Calculated properties

Compound & Space group & Theory & Result & measured \\
\hline
tetragonal Pd$_{7}$SnGe$_{2}$ & I4/mmm & DFT-r2SCAN & average QTAIM atomic volume of Pd 17.2 Å³; average QTAIM atomic volume of Sn 16.0 Å³; average QTAIM atomic volume of Ge 12.9 Å³ & - \\
rhombohedral Sr$_{2}$YbPaO$_{6}$ & R$\bar{3}$m & DFT-r2SCAN & effective density of states in the valence band at room temperature 3.6e+20 cm^-3; spacing between the uppermost valence band and the next one of like spin 0.03 eV; absolute energy difference between the majority- and minority-spin VBMs 0.44 eV & - \\
orthorhombic Sr$_{2}$NiAgSn$_{4}$ & Amm2 & DFT-r2SCAN & imaginary part of the interband dielectric function at 3 eV 14; imaginary part of the interband dielectric function at 5 eV 6.0 & - \\
tetragonal RbSrI$_{2}$Br & P4/mmm & r2SCAN+rVV10 & calculated direct gap E$_{g}$^dir 4.29 eV; calculated E$_{g}$ (with SOC) 3.84 eV & - \\
monoclinic ScZrSe$_{3}$ & C2/m & DFT-r2SCAN & d$_{NN}$(Zr–Se) 2.67 Å; d$_{NN}$(Sc–Se) 2.68 Å & - \\
Nb5Mo4Ni & P4/mmm & DFT-r2SCAN & average QTAIM atomic volume of Nb 15.0 Å³; average QTAIM atomic volume of Mo 18.2 Å³; average QTAIM atomic volume of Ni 15.3 Å³ & - \\
monoclinic Cu$_{2}$SnTe$_{3}$ & Cc & r2SCAN+rVV10 & average volume per atom 28 Å³ per atom & - \\
YIn2GaS6 & C2/c & r2SCAN+rVV10 & average QTAIM atomic volume of Y 15.1 Å³; average QTAIM atomic volume of In 17.3 Å³; average QTAIM atomic volume of Ga 13.0 Å³; average QTAIM atomic volume of S 30.2 Å³ & - \\
orthorhombic AgPdO$_{2}$ & Pmmm & DFT-r2SCAN & imaginary part of the interband dielectric function at 3 eV 3.6; imaginary part of the interband dielectric function at 5 eV 6.6 & - \\
Zr2Ag & Cmcm & DFT-r2SCAN & imaginary part of the interband dielectric function at 0.5 eV 70; imaginary part of the interband dielectric function at 0.75 eV 53; imaginary part of the interband dielectric function at 1 eV 42; imaginary part of the interband dielectric function at 1.25 eV 38; imaginary part of the interband dielectric function at 1.5 eV 31; imaginary part of the interband dielectric function at 2 eV 22 & - \\
triclinic Ag$_{2}$SnAsS$_{4}$ & P1 & DFT-r2SCAN & occupied As 4s band center relative to the Fermi level -10.74 eV; number of 4p electrons per arsenic atom in filled states 2.7; number of 3p electrons per sulfur atom in filled states 4.6; occupied S 3p band center relative to the Fermi level -3.42 eV & - \\
monoclinic Ca$_{3}$NiZn$_{3}$ & C2/m & DFT-r2SCAN & hyperbolic bandwidth 0.00 eV; mean imaginary part of the interband dielectric function from 800 to 2500 nm 34 & - \\
monoclinic Nb$_{2}$V$_{4}$Mo$_{3}$ & C2/m & DFT-r2SCAN & Nb 4d PDOS at E$_{F}$ (states/eV/Nb atom) 0.76; V 3d PDOS at E$_{F}$ (states/eV/V atom) 1.20; Mo 4d PDOS at E$_{F}$ (states/eV/Mo atom) 0.45 & - \\
monoclinic Na$_{2}$Tl$_{3}$AgCl$_{6}$ & C2/m & DFT-r2SCAN & E$_{g}$ (r2SCAN, no SOC) 2.78 eV & - \\
tetragonal silicon diselenide & I$\bar{4}$2d & DFT-r2SCAN & E$_{g}$ (r2SCAN, no SOC) 2.77 eV & SiSe2 (phase not stated): band gap 2.4 eV \\
Er$_{3}$Fe$_{5}$O$_{12}$ garnet & - & r2SCAN+U & ΔE$_{f}$ -2.6 eV per atom & - \\
monoclinic In$_{7}$Ga$_{2}$Sn$_{2}$ & C2/m & DFT-r2SCAN & reflectivity at 450 nm 88 %; reflectivity at 550 nm 88 %; reflectivity at 633 nm 88 %; reflectivity at 650 nm 88 % & - \\
orthorhombic La$_{2}$Pd$_{5}$Sb$_{3}$ & Cmc2$_{1}$ & DFT-r2SCAN & average QTAIM atomic volume of La 22.1 Å³; average QTAIM atomic volume of Pd 19.8 Å³; average QTAIM atomic volume of Sb 24.7 Å³ & - \\
monoclinic Na$_{3}$Er$_{2}$PuS$_{6}$ & C2/m & DFT-r2SCAN & ΔE$_{f}$ -2.1 eV per atom & - \\
monoclinic RbCaMnBr$_{5}$ & C2/c & r2SCAN+U+rVV10 & m$_{e}$* at 10° from the ab-plane normal 1.4 m_e; effective mass of electrons at an angle of 10° to the crystallographic a axis 1.7 m_e; electron effective mass m$_{e}$* along the b direction 1.9 m_e & - \\
orthorhombic GaTa$_{2}$F$_{11}$ & Ibam & r2SCAN shifted to the HSE06 gap & refractive index in the long-wavelength limit 1.57; optical dielectric constant 2.45; refractive index at a wavelength of 589 nm 1.59; double refraction at long wavelengths 0.048; Δn at 589 nm 0.053; Abbe value 35 & - \\
monoclinic C$_{8}$H$_{12}$MnN$_{10}$O$_{2}$ & Cc & r2SCAN+rVV10 & electron DOS mass m$_{de}$ 10 m_e; effective conduction band density of states (300 K) 8.2e+20 cm^-3; ΔE to next CB (same spin) 0.16 eV; m$_{dh}$* 19 m_e; effective density of states in the valence band at room temperature 2.1e+21 cm^-3; spacing between the uppermost valence band and the next one of like spin 0.28 eV & - \\
orthorhombic Y$_{4}$Ni$_{3}$Sn & Pmm2 & DFT-r2SCAN & density of electronic states at ε$_{F}$ 0.79 per eV per atom & - \\
hexagonal Ca$_{5}$MnPb$_{3}$ & P6$_{3}$/mcm & DFT-r2SCAN & Fermi-level DOS including spin-orbit effects 0.29 per eV per atom & - \\
hexagonal Ba$_{2}$In$_{6}$Ga$_{3}$ & P$\bar{6}$2m & DFT-r2SCAN & average QTAIM atomic volume of Ba 29.2 Å³; average QTAIM atomic volume of In 28.6 Å³; average QTAIM atomic volume of Ga 25.1 Å³ & - \\
Sr3InO & P63/mmc & r2SCAN+rVV10 & magnetization M 0.2 μ_B/atom & - \\
trigonal BaYIO$_{6}$ & P312 & DFT-r2SCAN & energy above the convex hull 28 meV atom⁻¹; cohesive energy E$_{c}$ 4.79 eV per atom; density 4.91 g/cc; spin-orbit-corrected formation energy per atom -2.060 eV per atom & - \\
orthorhombic Pr$_{5}$Si$_{3}$N$_{9}$ & Cmce & DFT-r2SCAN & CBM effective mass 1.50 m_e & - \\
tetragonal RbTlCaBr$_{4}$ & I4mm & r2SCAN shifted to the HSE06 gap+SOC & refractive index in the long-wavelength limit 1.80; optical dielectric constant 3.23; refractive index at a wavelength of 589 nm 1.85; double refraction at long wavelengths 0.053; Δn at 589 nm 0.059; Abbe value 23 & - \\
trigonal TlAgSnBr$_{6}$ & P$\bar{3}$1c & r2SCAN+rVV10 & energy above the convex hull 55 meV atom⁻¹; cohesive energy E$_{c}$ 2.69 eV per atom; density 5.04 g/cc; spin-orbit-corrected formation energy per atom -0.682 eV per atom & - \\
Ti6TaIr5 & Cmmm & DFT-r2SCAN & average QTAIM charge of Ti 1.45 e; average QTAIM charge of Ta -0.19 e; average QTAIM charge of Ir -1.70 e & - \\
triclinic MgV$_{2}$Te$_{2}$O$_{10}$ & P$\bar{1}$ & DFT-r2SCAN & valence-band separation E$_{v1}$ − E$_{v2}$ 0.51 eV & - \\